{"formula": "TiW5", "sg": "C2/m", "xc": "HSE", "formation energy from the elements [eV/atom]": -0.1}
{"formula": "ordered Sn0.5Si0.5O2", "sg": "P321", "xc": "rSCAN", "remark": "doubtful: it includes the strain energy of another functional's geometry", "formation energy from the elements [eV/atom]": -2.2}
{"formula": "ZnCrF6", "sg": "R-3", "xc": "r²SCAN", "formation energy from the elements [eV/atom]": -2.7}
{"formula": "LiAlSnSe4", "sg": "I-4", "xc": "GGA-PBEsol", "formation energy from the elements [eV/atom]": -0.7}
{"formula": "TaTi2O6", "sg": "P312", "xc": "GGA-PBEsol", "formation energy from the elements [eV/atom]": -3.0}
{"formula": "CuZnTe2", "sg": "P3m1", "xc": "r²SCAN+D3(BJ)", "remark": "doubtful: it includes the strain energy of another functional's geometry", "formation energy from the elements [eV/atom]": -0.3}
{"formula": "ZrMn6GaPb5", "sg": "P-6m2", "xc": "r²SCAN", "remark": "not the ground state; doubtful: it includes the strain energy of another functional's geometry", "formation energy from the elements [eV/atom]": 0.2}
{"formula": "Sc4Pd3Au", "sg": "Pm", "xc": "HSE", "formation energy from the elements [eV/atom]": -1.0}
{"formula": "ScGeTaO6", "sg": "P42nm", "xc": "GGA-PBEsol", "formation energy from the elements [eV/atom]": -2.7}
{"formula": "Pb2SrCaTe4", "sg": "P2/m", "xc": "GGA-PBEsol", "formation energy from the elements [eV/atom]": -1.0}
{"formula": "TaMo2Se6", "sg": "Cm", "xc": "revTPSS", "remark": "doubtful: it includes the strain energy of another functional's geometry", "formation energy from the elements [eV/atom]": -0.7}
{"formula": "CdHgSeTe", "sg": "P4/nmm", "xc": "LDA", "remark": "doubtful: it includes the strain energy of another functional's geometry", "formation energy from the elements [eV/atom]": -0.2}